[HSE06 hybrid DFT] zinc-blende GaAs, Ga-site Pt, charge +1, spin 1, about Cs symmetry, nucleus: As with 4 Ga at 2.45 to 2.46 Å, 6.16 Å from the atom with the most spin, mean of 2 alike (remark: the ground state is unsure; sensitive to the k-mesh; the isotropic part lacks core polarization; in a test radical the isotropic part was over 25% off the all-electron value): ⁷⁵As hyperfine principal component A_1 (ordered by increasing magnitude) = 14.7 MHz, ⁷⁵As A-tensor principal value (second largest in magnitude) = 15.0 MHz, principal HFCC A(⁷⁵As), greatest in magnitude = 29.0 MHz